Formula & System & Theory & Result \\
\hline
Mg–Ga pair (neutral atoms, isolated) & lowest-lying state found, unrestricted orbitals & scalar-relativistic r²SCAN & spin-squared expectation value ⟨S²⟩ at 1.1 Å 3.75; spin-squared expectation value ⟨S²⟩ at 1.2 Å 3.75; spin-squared expectation value ⟨S²⟩ at 1.3 Å 3.75; spin-squared expectation value ⟨S²⟩ at 1.4 Å 3.75; spin-squared expectation value ⟨S²⟩ at 1.5 Å 3.75; spin-squared expectation value ⟨S²⟩ at 1.6 Å 3.75 \\
Rb–Sr pair (neutral atoms, isolated) & lowest-lying state found, unrestricted orbitals & scalar-relativistic r²SCAN & spin-squared expectation value ⟨S²⟩ at 0.3 Å 0.75; spin-squared expectation value ⟨S²⟩ at 0.35 Å 0.75; spin-squared expectation value ⟨S²⟩ at 0.4 Å 0.75; spin-squared expectation value ⟨S²⟩ at 0.45 Å 0.75; spin-squared expectation value ⟨S²⟩ at 0.5 Å 0.75; spin-squared expectation value ⟨S²⟩ at 0.6 Å 0.75 \\
C–Pd pair (neutral atoms, isolated) & lowest-lying state found, unrestricted orbitals & scalar-relativistic r²SCAN & spin-squared expectation value ⟨S²⟩ at 0.15 Å 2.02; spin-squared expectation value ⟨S²⟩ at 0.2 Å 2.01; spin-squared expectation value ⟨S²⟩ at 0.25 Å 2.00; spin-squared expectation value ⟨S²⟩ at 0.3 Å 2.01; spin-squared expectation value ⟨S²⟩ at 0.35 Å 2.03; spin-squared expectation value ⟨S²⟩ at 0.4 Å 2.05 \\
W–Hg pair (neutral atoms, isolated) & lowest-lying state found, unrestricted orbitals & scalar-relativistic r²SCAN & spin-squared expectation value ⟨S²⟩ at 2.8 Å 12.02 \\
Al–Bi pair (neutral atoms, isolated) & lowest-lying state found, unrestricted orbitals & scalar-relativistic r²SCAN & spin-squared expectation value ⟨S²⟩ at 2 Å 0.00; spin-squared expectation value ⟨S²⟩ at 2.2 Å 2.01; spin-squared expectation value ⟨S²⟩ at 2.4 Å 2.02 \\
an isolated pair of neutral Ag and Te atoms & lowest electronic state found, spin-unrestricted & scalar-relativistic r²SCAN & spin-squared expectation value ⟨S²⟩ at 0.35 Å 3.76; spin-squared expectation value ⟨S²⟩ at 0.4 Å 3.76; spin-squared expectation value ⟨S²⟩ at 0.45 Å 0.76; spin-squared expectation value ⟨S²⟩ at 0.5 Å 0.75; spin-squared expectation value ⟨S²⟩ at 0.6 Å 0.75; spin-squared expectation value ⟨S²⟩ at 0.7 Å 0.76 \\
Y–Os pair (neutral atoms, isolated) & lowest-lying state found, unrestricted orbitals & scalar-relativistic r²SCAN & spin-squared expectation value ⟨S²⟩ at 0.35 Å 1.32; spin-squared expectation value ⟨S²⟩ at 0.4 Å 3.77; spin-squared expectation value ⟨S²⟩ at 0.45 Å 0.76; spin-squared expectation value ⟨S²⟩ at 0.5 Å 0.75; spin-squared expectation value ⟨S²⟩ at 0.6 Å 0.75; spin-squared expectation value ⟨S²⟩ at 0.7 Å 0.75 \\
Sc–Pd pair (neutral atoms, isolated) & lowest-lying state found, unrestricted orbitals & scalar-relativistic r²SCAN & spin-squared expectation value ⟨S²⟩ at 0.25 Å 0.76; spin-squared expectation value ⟨S²⟩ at 0.3 Å 0.75; spin-squared expectation value ⟨S²⟩ at 0.35 Å 0.75; spin-squared expectation value ⟨S²⟩ at 0.4 Å 0.75; spin-squared expectation value ⟨S²⟩ at 0.45 Å 0.75; spin-squared expectation value ⟨S²⟩ at 0.5 Å 3.76 \\
As–La pair (neutral atoms, isolated) & lowest-lying state found, unrestricted orbitals & scalar-relativistic r²SCAN & spin-squared expectation value ⟨S²⟩ at 2.2 Å 0.00 \\
N–Ar pair (neutral atoms, isolated) & lowest-lying state found, unrestricted orbitals & scalar-relativistic r²SCAN & spin-squared expectation value ⟨S²⟩ at 1.4 Å 0.76; spin-squared expectation value ⟨S²⟩ at 1.5 Å 0.76; spin-squared expectation value ⟨S²⟩ at 1.6 Å 0.76; spin-squared expectation value ⟨S²⟩ at 1.8 Å 0.76; spin-squared expectation value ⟨S²⟩ at 2 Å 3.76; spin-squared expectation value ⟨S²⟩ at 2.2 Å 3.76 \\
S–Cr pair (neutral atoms, isolated) & lowest-lying state found, unrestricted orbitals & scalar-relativistic r²SCAN & spin-squared expectation value ⟨S²⟩ at 1.1 Å 6.01; spin-squared expectation value ⟨S²⟩ at 1.2 Å 6.01; spin-squared expectation value ⟨S²⟩ at 1.3 Å 2.02; spin-squared expectation value ⟨S²⟩ at 1.4 Å 6.02; spin-squared expectation value ⟨S²⟩ at 1.5 Å 6.04; spin-squared expectation value ⟨S²⟩ at 1.6 Å 6.06 \\
Fe–Sb pair (neutral atoms, isolated) & lowest-lying state found, unrestricted orbitals & scalar-relativistic r²SCAN & spin-squared expectation value ⟨S²⟩ at 0.7 Å 3.76; spin-squared expectation value ⟨S²⟩ at 0.8 Å 3.76; spin-squared expectation value ⟨S²⟩ at 0.9 Å 0.76; spin-squared expectation value ⟨S²⟩ at 1 Å 3.76; spin-squared expectation value ⟨S²⟩ at 1.1 Å 3.76; spin-squared expectation value ⟨S²⟩ at 1.2 Å 0.84 \\
an isolated pair of neutral P and V atoms & lowest electronic state found, spin-unrestricted & scalar-relativistic r²SCAN & spin-squared expectation value ⟨S²⟩ at 0.45 Å 0.00; spin-squared expectation value ⟨S²⟩ at 0.5 Å 0.00; spin-squared expectation value ⟨S²⟩ at 0.6 Å 1.36; spin-squared expectation value ⟨S²⟩ at 0.7 Å 6.02; spin-squared expectation value ⟨S²⟩ at 0.8 Å 2.03; spin-squared expectation value ⟨S²⟩ at 0.9 Å 6.01 \\
an isolated pair of neutral Be and Rb atoms & lowest electronic state found, spin-unrestricted & scalar-relativistic r²SCAN & spin-squared expectation value ⟨S²⟩ at 1.4 Å 3.75; spin-squared expectation value ⟨S²⟩ at 1.5 Å 3.75; spin-squared expectation value ⟨S²⟩ at 1.6 Å 3.75; spin-squared expectation value ⟨S²⟩ at 1.8 Å 3.75; spin-squared expectation value ⟨S²⟩ at 2 Å 0.78; spin-squared expectation value ⟨S²⟩ at 2.2 Å 0.78 \\
an isolated pair of neutral O and Ni atoms & lowest electronic state found, spin-unrestricted & scalar-relativistic r²SCAN & spin-squared expectation value ⟨S²⟩ at 0.125 Å 0.00; spin-squared expectation value ⟨S²⟩ at 0.15 Å 0.00; spin-squared expectation value ⟨S²⟩ at 0.2 Å 0.00; spin-squared expectation value ⟨S²⟩ at 0.25 Å 0.00; spin-squared expectation value ⟨S²⟩ at 0.3 Å 0.00; spin-squared expectation value ⟨S²⟩ at 0.35 Å 0.00 \\
B–Mo pair (neutral atoms, isolated) & lowest-lying state found, unrestricted orbitals & scalar-relativistic r²SCAN & spin-squared expectation value ⟨S²⟩ at 0.9 Å 3.79; spin-squared expectation value ⟨S²⟩ at 1 Å 3.78; spin-squared expectation value ⟨S²⟩ at 1.1 Å 3.79; spin-squared expectation value ⟨S²⟩ at 1.2 Å 3.80; spin-squared expectation value ⟨S²⟩ at 1.3 Å 0.83; spin-squared expectation value ⟨S²⟩ at 1.4 Å 0.90 \\
isolated neutral Ne–Ne diatomic system & lowest-lying state found, unrestricted orbitals & scalar-relativistic r²SCAN & spin-squared expectation value ⟨S²⟩ at 2.4 Å 0.00; spin-squared expectation value ⟨S²⟩ at 2.6 Å 0.00 \\
Si–Lu pair (neutral atoms, isolated) & lowest-lying state found, unrestricted orbitals & scalar-relativistic r²SCAN & spin-squared expectation value ⟨S²⟩ at 0.6 Å 3.76; spin-squared expectation value ⟨S²⟩ at 0.7 Å 3.77; spin-squared expectation value ⟨S²⟩ at 0.8 Å 3.77; spin-squared expectation value ⟨S²⟩ at 0.9 Å 3.78; spin-squared expectation value ⟨S²⟩ at 1 Å 0.76; spin-squared expectation value ⟨S²⟩ at 1.1 Å 0.77 \\
an isolated pair of neutral He and Au atoms & lowest electronic state found, spin-unrestricted & scalar-relativistic r²SCAN & spin-squared expectation value ⟨S²⟩ at 1.4 Å 0.76; spin-squared expectation value ⟨S²⟩ at 1.5 Å 0.75; spin-squared expectation value ⟨S²⟩ at 1.6 Å 0.75; spin-squared expectation value ⟨S²⟩ at 1.8 Å 0.75; spin-squared expectation value ⟨S²⟩ at 2 Å 0.75; spin-squared expectation value ⟨S²⟩ at 2.2 Å 0.75 \\
an isolated pair of neutral Sc and I atoms & lowest electronic state found, spin-unrestricted & scalar-relativistic r²SCAN & spin-squared expectation value ⟨S²⟩ at 0.6 Å 0.00; spin-squared expectation value ⟨S²⟩ at 0.7 Å 0.00; spin-squared expectation value ⟨S²⟩ at 0.8 Å 0.00; spin-squared expectation value ⟨S²⟩ at 0.9 Å 0.00; spin-squared expectation value ⟨S²⟩ at 1 Å 0.00; spin-squared expectation value ⟨S²⟩ at 1.1 Å 6.01 \\
Li–Os pair (neutral atoms, isolated) & lowest-lying state found, unrestricted orbitals & scalar-relativistic r²SCAN & spin-squared expectation value ⟨S²⟩ at 0.125 Å 0.75; spin-squared expectation value ⟨S²⟩ at 0.15 Å 0.75; spin-squared expectation value ⟨S²⟩ at 0.2 Å 0.75; spin-squared expectation value ⟨S²⟩ at 0.25 Å 0.75; spin-squared expectation value ⟨S²⟩ at 0.3 Å 0.75; spin-squared expectation value ⟨S²⟩ at 0.35 Å 0.75 \\
P–W pair (neutral atoms, isolated) & lowest-lying state found, unrestricted orbitals & scalar-relativistic r²SCAN & spin-squared expectation value ⟨S²⟩ at 0.6 Å 0.76; spin-squared expectation value ⟨S²⟩ at 0.7 Å 0.76; spin-squared expectation value ⟨S²⟩ at 0.8 Å 0.76; spin-squared expectation value ⟨S²⟩ at 0.9 Å 0.76; spin-squared expectation value ⟨S²⟩ at 1 Å 0.76; spin-squared expectation value ⟨S²⟩ at 1.1 Å 0.79 \\
Al–Co pair (neutral atoms, isolated) & lowest-lying state found, unrestricted orbitals & scalar-relativistic r²SCAN & spin-squared expectation value ⟨S²⟩ at 0.15 Å 2.01; spin-squared expectation value ⟨S²⟩ at 0.2 Å 2.01; spin-squared expectation value ⟨S²⟩ at 0.25 Å 2.01; spin-squared expectation value ⟨S²⟩ at 0.3 Å 0.00; spin-squared expectation value ⟨S²⟩ at 0.35 Å 0.00; spin-squared expectation value ⟨S²⟩ at 0.4 Å 0.00 \\
Mo–Pt pair (neutral atoms, isolated) & lowest-lying state found, unrestricted orbitals & scalar-relativistic r²SCAN & spin-squared expectation value ⟨S²⟩ at 0.35 Å 2.00; spin-squared expectation value ⟨S²⟩ at 0.4 Å 2.02; spin-squared expectation value ⟨S²⟩ at 0.45 Å 2.02; spin-squared expectation value ⟨S²⟩ at 0.5 Å 6.00; spin-squared expectation value ⟨S²⟩ at 0.6 Å 6.01; spin-squared expectation value ⟨S²⟩ at 0.7 Å 6.06 \\
Y–Te pair (neutral atoms, isolated) & lowest-lying state found, unrestricted orbitals & scalar-relativistic r²SCAN & spin-squared expectation value ⟨S²⟩ at 2.4 Å 0.75 \\
Ge–Mo pair (neutral atoms, isolated) & lowest-lying state found, unrestricted orbitals & scalar-relativistic r²SCAN & spin-squared expectation value ⟨S²⟩ at 0.7 Å 0.00; spin-squared expectation value ⟨S²⟩ at 0.8 Å 0.00; spin-squared expectation value ⟨S²⟩ at 0.9 Å 0.00; spin-squared expectation value ⟨S²⟩ at 1 Å 0.00; spin-squared expectation value ⟨S²⟩ at 1.1 Å 0.00; spin-squared expectation value ⟨S²⟩ at 1.2 Å 2.01 \\
Mg–Xe pair (neutral atoms, isolated) & lowest-lying state found, unrestricted orbitals & scalar-relativistic r²SCAN & spin-squared expectation value ⟨S²⟩ at 3 Å 0.00; spin-squared expectation value ⟨S²⟩ at 3.25 Å 0.00; spin-squared expectation value ⟨S²⟩ at 3.5 Å 0.00; spin-squared expectation value ⟨S²⟩ at 3.75 Å 0.00; spin-squared expectation value ⟨S²⟩ at 4 Å 0.00 \\
S–Tl pair (neutral atoms, isolated) & lowest-lying state found, unrestricted orbitals & scalar-relativistic r²SCAN & spin-squared expectation value ⟨S²⟩ at 0.7 Å 0.75; spin-squared expectation value ⟨S²⟩ at 0.8 Å 0.75; spin-squared expectation value ⟨S²⟩ at 0.9 Å 0.75; spin-squared expectation value ⟨S²⟩ at 1 Å 0.76; spin-squared expectation value ⟨S²⟩ at 1.1 Å 0.76; spin-squared expectation value ⟨S²⟩ at 1.2 Å 0.76 \\
Ne–Ca pair (neutral atoms, isolated) & lowest-lying state found, unrestricted orbitals & scalar-relativistic r²SCAN & spin-squared expectation value ⟨S²⟩ at 0.9 Å 0.00; spin-squared expectation value ⟨S²⟩ at 1 Å 0.00; spin-squared expectation value ⟨S²⟩ at 1.1 Å 0.00; spin-squared expectation value ⟨S²⟩ at 1.2 Å 0.00; spin-squared expectation value ⟨S²⟩ at 1.3 Å 0.00; spin-squared expectation value ⟨S²⟩ at 1.4 Å 0.00 \\
an isolated pair of neutral K and Br atoms & lowest electronic state found, spin-unrestricted & scalar-relativistic r²SCAN & spin-squared expectation value ⟨S²⟩ at 0.2 Å 0.00; spin-squared expectation value ⟨S²⟩ at 0.25 Å 0.00; spin-squared expectation value ⟨S²⟩ at 0.3 Å 0.00; spin-squared expectation value ⟨S²⟩ at 0.35 Å 0.00; spin-squared expectation value ⟨S²⟩ at 0.4 Å 0.00; spin-squared expectation value ⟨S²⟩ at 0.45 Å 2.01 \\
an isolated pair of neutral S and I atoms & lowest electronic state found, spin-unrestricted & scalar-relativistic r²SCAN & spin-squared expectation value ⟨S²⟩ at 0.6 Å 3.76; spin-squared expectation value ⟨S²⟩ at 0.7 Å 3.76; spin-squared expectation value ⟨S²⟩ at 0.8 Å 3.76; spin-squared expectation value ⟨S²⟩ at 0.9 Å 3.76; spin-squared expectation value ⟨S²⟩ at 1 Å 0.76; spin-squared expectation value ⟨S²⟩ at 1.1 Å 0.76 \\
Br–Hg pair (neutral atoms, isolated) & lowest-lying state found, unrestricted orbitals & scalar-relativistic r²SCAN & spin-squared expectation value ⟨S²⟩ at 2.4 Å 0.76 \\